DFT results

With r²SCAN+rVV10, we obtain for P6/mmm LaGa2(0001) on P63/mmc MoTe2(0001) (remark: this method failed a lab check: work of separation) a W_sep of 1.39 J/m^2.